Calculated properties

Within DFT-PBEsol, chromium replacing indium (6-fold site) in In3S4 [I4_1/amd] (substitution level 1/12) is found to have a substitution energy of -0.61 eV.
Within r²SCAN+rVV10, gallium replacing tantalum in Ba2BiTaO6 [R-3] (substitution level 1/4) is found to have a substitution energy of 6.51 eV.
Within DFT-HSE06, gold replacing platinum (next to 8 Pt and 4 Sc) in ScPt5Pd2 [C2/m] (substitution level 1/20) is found to have a substitution energy of 0.76 eV.
Within DFT-PBEsol, manganese replacing germanium in Cr3Si-type V3Ge (substitution level 1/8) is found to have a substitution energy of 0.79 eV.
Within DFT-PBEsol, Fe substituting for Si in Mg2SiO4 [P-3m1] (1 in 6) is found to have a substitution energy of 6.24 eV.
Ruthenium replacing nickel in Ni3Si (trinickel silicide) [Pm-3m] (substitution level 1/24) was studied in DFT-PBEsol, where its substitution energy equals 1.05 eV.
Aluminum replacing platinum (site 1 of 3) in Zr3Pt4 [R-3] (substitution level 1/16) was studied in DFT-HSE06 (remark: doubtful: it includes the strain energy of another functional's geometry), where its substitution energy equals 1.47 eV.
Arsenic replacing selenium (next to 1 Cd and 3 Mg) in MgCdZnSe3 [P3m1] (substitution level 1/12) was studied in DFT-HSE06 (remark: doubtful: it includes the strain energy of another functional's geometry), where its substitution energy equals 3.04 eV.
Within DFT (LDA), arsenic replacing sulfur (6-fold site) in AgBi2S3F [P2_1/m] (substitution level 1/12) is found to have a substitution energy of 1.34 eV.
Ta substituting for Ca in CaCo5 [P6/mmm] (1 in 6) was studied in SevenNet-l3i5 (machine-learned potential), where its substitution energy equals 0.11 eV.
Within DFT-PBEsol, lead replacing lithium (site 2 of 5) in Li4TeO5 [P-1] (substitution level 1/16) is found to have a substitution energy of 4.75 eV.
Within DFT-PBEsol, arsenic replacing tin (site 3 of 4) in MgLa2Sn9 [P4/mmm] (substitution level 1/18) is found to have a substitution energy of 0.08 eV.
Within SCAN+rVV10, silver replacing palladium (site 3 of 5) in Pd12Au3Bi [P4/mmm] (substitution level 1/24) (remark: doubtful: it includes the strain energy of another functional's geometry) is found to have a substitution energy of -0.11 eV.
Within DFT-PBEsol, chlorine replacing sulfur (next to 4 Mg) in Mg3Cd3S2Se4 [P3m1] (substitution level 1/8) (remark: doubtful) is found to have a substitution energy of 0.95 eV.
Palladium replacing gold in AuAg2Sn [I-4m2] (substitution level 1/8) was studied in DFT-PBEsol, where its substitution energy equals -0.65 eV.
Within DFT (LDA), silver replacing cadmium (site 1 of 2) in ordered Mg0.5Cd0.25Zn0.25O [Pm] (substitution level 1/4) (remark: doubtful: it includes the strain energy of another functional's geometry) is found to have a substitution energy of 3.01 eV.
Within MACE-MPA-0 (machine-learned potential), Al substituting for Ga (12-fold site) in UIrGa5 [P4/mmm] (1 in 20) is found to have a substitution energy of 0.10 eV.
Within r²SCAN+SOC, hydrogen replacing fluorine in cubic scandium fluoride (substitution level 1/24) is found to have a substitution energy of 5.36 eV.
Within SevenNet-l3i5+D3(BJ) (machine-learned potential), germanium replacing arsenic (site 4 of 4) in ordered Ga0.875Al0.125P0.5As0.5 [P3m1] (substitution level 1/12) is found to have a substitution energy of 0.90 eV.
Platinum replacing silver in Ag4Zn [C2/m] (substitution level 1/24) was studied in DFT-r2SCAN, where its substitution energy equals -0.54 eV.
Germanium replacing gallium (8-fold site) in SrLaGa2 [P-1] (substitution level 1/16) was studied in DFT-r2SCAN, where its substitution energy equals -0.67 eV.
Within SevenNet-0 (machine-learned potential), cobalt replacing nickel (site 2 of 2) in TiNi3Si8 [R-3m] (substitution level 1/12) is found to have a substitution energy of -0.45 eV.
Zn substituting for Pd in Ca2PtPd [P4/mmm] (1 in 8) was studied in DFT-r2SCAN, where its substitution energy equals 0.74 eV.
Platinum replacing palladium (next to 3 La and 6 Zn) in La3Pd4Zn4 [C2/m] (substitution level 1/12) was studied in OFR2 (remark: doubtful: it includes the strain energy of another functional's geometry), where its substitution energy equals -0.53 eV.
Within rMS-RPBEl, Bi substituting for Cu in CuInTe2 [I-42d] (1 in 8) (remark: doubtful: it includes the strain energy of another functional's geometry) is found to have a substitution energy of 2.12 eV.
Within DFT-r2SCAN, Ba substituting for La in LaScB2O6 [R-3] (1 in 4) is found to have a substitution energy of 4.30 eV.
C substituting for P in Al6N5P [P31m] (1 in 6) was studied in DFT-HSE06, where its substitution energy equals 2.30 eV.
Within rVV10, indium replacing tin in NbSnS2Se2 [P-3m1] (substitution level 1/4) is found to have a substitution energy of -0.01 eV.
Tin replacing aluminum in tetragonal Pt3Al [P4/mbm] (substitution level 1/8) was studied in DFT-HSE06 (remark: doubtful: it includes the strain energy of another functional's geometry), where its substitution energy equals 1.47 eV.
Within DFT (LDA), bismuth replacing magnesium in MgIn2SnAs4 [I-42m] (substitution level 1/5) (remark: doubtful: it includes the strain energy of another functional's geometry) is found to have a substitution energy of 2.63 eV.
Within DFT-HSE06, arsenic replacing tellurium (site 1 of 4) in ordered Mg0.125Cd0.875Te [Fmm2] (substitution level 1/24) is found to have a substitution energy of 1.96 eV.
Cadmium replacing titanium in a sheet of TiZrTaSe6 (substitution level 1/4) was studied in DFT-PBEsol, where its substitution energy equals 3.30 eV.